Simulation summary

r2SCAN meta-GGA predicts that an ordered alloy with Ge on 1 of 16 Si sites in Si (Fd-3m) (neutral Si15Ge cell of symmetry F-43m, in shear on (111) along [11-2], other stresses relaxed) has an interatomic distance of the most elongated Si-Ge neighbor pair at 17.5% applied shear strain of 2.424 Å, an interatomic distance of the most elongated Si-Ge neighbor pair at 21% applied shear strain of 2.431 Å, an interatomic distance of the most elongated Si-Ge neighbor pair at 24.5% applied shear strain of 2.439 Å, an interatomic distance of the most elongated Si-Ge neighbor pair at 28% applied shear strain of 2.446 Å, an interatomic distance of the most elongated Si-Ge neighbor pair at 31.5% applied shear strain of 2.457 Å and an interatomic distance of the most elongated Si-Ge neighbor pair at 33.2% applied shear strain of 2.462 Å.